Zr2VY (No. 156), on the lattice of YHfZr2; DFT-LDA; computed band gap E_g 0.00 eV
Os3NiSb3As5 (Pm), -1% biaxial strain in the (001) plane; DFT (PBE); maximum first-shell As–neighbour separation r_max 2.668 Å; lattice strain perpendicular to the (001) planes 0.476 %